First-principles data

Cu in Fm-3m, Br adatom on the (111) surface, surface: vicinal (332) (unreconstructed), step: B (close-packed, triangular microfacet), terrace width: 11.7 Å, coverage: 1 Br/7.6 Å of step, site: mid-terrace hcp hollow, coordination: 3 Cu_terrace by PBEsol → height relative to the unrelaxed terrace 1.96 Å, closest Br-Cu contact 2.47 Å